Formula & Space group & Functional & Remark & E_f [eV/atom] \\
\hline
IrRhGe4 & P4/mmm & RPA@r²SCAN & - & -0.18 \\
Y3NbO7 & Pnma & mBEEF & doubtful: it includes the strain energy of another functional's geometry & -3.68 \\
HoCsSe2 & R-3m & r²SCAN & - & -2.06 \\
BaAu & Pnma & WC & doubtful: it includes the strain energy of another functional's geometry & -0.71 \\
TiMo2 & Fd-3m & MACE-MPA-0 (machine-learned potential) & - & 0.02 \\
ordered Ga0.8Al0.2P0.6As0.4 & Imm2 & GGA-PBEsol & - & -0.40 \\
manganese fluorotitanate & Fm-3m & LDA & - & -3.25 \\
TiSn3Se8 & P-3m1 & rev-vdW-DF2 & - & -0.52 \\
Cu5WSi4 & P4/mmm & TM & doubtful: it includes the strain energy of another functional's geometry & 0.19 \\
Be3Zn2CdSe3Te3 & Cm & GGA-PBEsol & - & -0.41 \\
TaW2Ag & Fm-3m & RPA@r²SCAN & - & 0.68 \\
ordered Hg0.6Zn0.4Se0.4Te0.6 & Imm2 & r²SCAN & - & -0.39 \\